Simulation summary

[HSEsol] PbIn16Se7S16 (Cmm2): theoretical band gap = 1.88 eV
[r²SCAN+U] trigonal Tc2NiO8 (#165): theoretical band gap = 3.26 eV
[DFT-HSE06] tetragonal VO5As (#85): theoretical band gap = 3.79 eV
[DFT-HSE06] orthorhombic ZrCu2CaO4 (#57): theoretical band gap = 3.52 eV
[DFT-r2SCAN] orthorhombic In2Ca3P4 (#58): theoretical band gap = 1.15 eV
[DFT-r2SCAN] monoclinic AuGd15Ca8O32 (#12): theoretical band gap = 1.91 eV
[DFT-HSE06] Mg3In28CrN32 (P1): theoretical band gap = 1.04 eV
[DFT-HSE06] orthorhombic TiO7N2 (#43): theoretical band gap = 4.61 eV
[G0W0 with spin-orbit coupling] Cs2S2 (Immm): theoretical band gap = 3.93 eV
[r²SCAN+rVV10] triclinic GeAs2O7 (#2): theoretical band gap = 3.52 eV
[DFT-HSE06] cubic SnZr3O8 (#215): theoretical band gap = 5.78 eV
[DFT-HSE06] CaBi30TcSe40S8 (P1): theoretical band gap = 0.78 eV
[DFT-r2SCAN] rhombohedral LuGdO3 (#148): theoretical band gap = 4.51 eV
[DD-r²SCANH with spin-orbit coupling] tetragonal SiTe4O4F20 (#82): theoretical band gap = 10.07 eV
[DFT-HSE06] SiN (Cmc21): theoretical band gap = 2.55 eV
[DFT-HSE06] hexagonal GaScO3 (#194): theoretical band gap = 4.70 eV
[DFT-HSE06] triclinic Mo5WMg2S8 (#1): theoretical band gap = 1.89 eV
[HSEsol] monoclinic Ga2Cu2Li4Cs4Se5S3 (#5): theoretical band gap = 2.77 eV
[DFT-r2SCAN] Ho14Si3As13 (P-6m2) (remark: 4f levels left out): theoretical band gap = 0.00 eV
[DFT-HSE06] RbTaTeO6 (Imma): theoretical band gap = 4.22 eV
[r²SCAN+U] monoclinic AlMnCaO4 (#7): theoretical band gap = 1.22 eV
[G0W0 with spin-orbit coupling] orthorhombic BeBaH2F2 (#62): theoretical band gap = 7.31 eV
[GW (G0W0 from r²SCAN)] orthorhombic ThBaS3 (#62), start: r²SCAN: theoretical band gap = 2.77 eV
[DFT-HSE06] orthorhombic ZrBaSe3 (#62): theoretical band gap = 0.97 eV